Computed values

Crystal & Symmetry & System & Theory & Result \\
\hline
Hf1 O6 Sr2 Zr1 & No. 123 & - & SevenNet-l3i5+D3(BJ) (machine-learned potential) & formation energy -3.36 eV/atom \\
As1 P1 Ta2 & No. 44 & -1.5% isotropic strain within the (001) plane & DFT (PBE) & density of states within about 0.2 eV of the Fermi level 0.136 states/eV per atom; energy relative to the unstrained cell 8.585 meV/atom; mean in-plane stress, positive in tension -5.479 GPa \\
Li1 O8 Rb1 Ti4 & No. 216 & - & DFT (PBE) & formation energy -2.61 eV/atom \\
barium tritelluride & No. 113 & - & PET-OMat-S (machine-learned potential) & formation energy -0.89 eV/atom \\